Computed values

HLE17 run on FePt2Ni, thin film exposing the (100) face, thickness t ≈ 9 Å finished: net moment = 1.1 μB per atom
HSE06 run on Sc3O (R-3c, no. 167) (remark: doubtful: it includes the strain energy of another functional's geometry) finished: energy of formation = -1.5 eV per atom